Calculations on a silicon substitutional on hafnium paired with a tantalum substitutional on hafnium in HfO2 (#29) (charge -2, spin 1/2, about C1 symmetry, nucleus: O with 3 Hf at 2.09 to 2.25 Å and 1 Ta at 2.21 Å, 2.21 Å from the atom with the most spin) with HSE (remark: the electron may be partly the host's own) yield a smallest-magnitude principal value of the ¹⁷O hyperfine tensor of 3.52 MHz, a ¹⁷O HFC principal value A_ii (second largest in magnitude) of 5.57 MHz, a ¹⁷O HFC principal value A_ii (greatest in magnitude) of -7.46 MHz and a core-polarization contribution to the ¹⁷O isotropic hyperfine coupling constant of 1.65 MHz.
With HSE, we obtain for a gallium substitutional on zirconium paired with a nitrogen substitutional on oxygen in baddeleyite (O2Zr) (charge -1, spin 1/2, on the O site with 3 Zr at a mean 2.09 Å, about C1 symmetry, nucleus: O with 3 Zr at 2.05 to 2.17 Å, 2.8 Å from the atom with the most spin) (remark: this charge is never the stable one) a smallest-magnitude principal value of the ¹⁷O hyperfine tensor of -6.02 MHz, a ¹⁷O HFC principal value A_ii (second largest in magnitude) of -6.29 MHz, a ¹⁷O HFC principal value A_ii (greatest in magnitude) of -22.4 MHz and a core-polarization contribution to the ¹⁷O isotropic hyperfine coupling constant of 4.36 MHz.
Calculations on a gold substitutional on aluminum in corundum (Al2O3) (charge 0, spin 1, about C3 symmetry, nucleus: O with 4 Al at 1.85 to 1.97 Å, 4.75 Å from the atom with the most spin, mean of 3 alike) with HSE yield a smallest-magnitude principal value of the ¹⁷O hyperfine tensor of -0.85 MHz, a ¹⁷O HFC principal value A_ii (second largest in magnitude) of -0.87 MHz, a ¹⁷O HFC principal value A_ii (greatest in magnitude) of -3.41 MHz and a core-polarization contribution to the ¹⁷O isotropic hyperfine coupling constant of 0.61 MHz.